First-principles data

With r2SCAN+rVV10, we obtain for RbAgZnTe2 (space group Cmme) a hole mass (along b) of 0.44 m_e, a hole mass (along a) of 0.75 m_e and a hole mass (along c) of 2.0 m_e. With r2SCAN, we obtain for Lu2RhIr (space group Fm-3m) a nearest neighbours (Lu–Ir) of 2.89 Å and a nearest neighbours (Lu–Rh) of 2.89 Å. With r2SCAN, we obtain for K2TlAlF6 (space group R-3) a field gradient Vzz (K) of 1.09 ×10²¹ V/m², a field gradient's asymmetry (K) of 0.00, a quadrupole coupling size (K) of 1.59 MHz, a highest NQR line (K) of 0.794 MHz, a field gradient Vzz (Tl) of 5.67 ×10²¹ V/m² and a field gradient's asymmetry (Tl) of 0.00. Calculations on Cs3AgSe2 (space group R-3c) with r2SCAN+rVV10 yield an electrons per atom (filled shells, Cs 5p) of 6.0, a band centre from the valence band top (filled shells, Cs 5p) of -8.39 eV, an electrons per atom (filled shells, Ag 4d) of 9.8, a band centre from the valence band top (filled shells, Ag 4d) of -3.43 eV, an electrons per atom (filled shells, Se 4p) of 5.2 and a band centre from the valence band top (filled shells, Se 4p) of -0.80 eV. Calculations on LaYAgAu (space group F-43m) with r2SCAN yield a states at the Fermi level of 0.61 per eV per atom. Calculations on Sr2GeCl6 (space group P21/c) with r2SCAN+rVV10 yield a hole mass (at 2° from [10−1]) of 2.7 m_e, a hole mass (along b) of 7.7 m_e and a hole mass (at 22° from the normal to the bc plane) of 8.1 m_e. With r2SCAN, we obtain for Th2AlH4 (space group I4/mcm) an interband ε2 (3 eV) of 7.7 and an interband ε2 (5 eV) of 10. Calculations on ScNiGe2 (space group Immm) with r2SCAN yield a volume of 16.1 Å³/atom.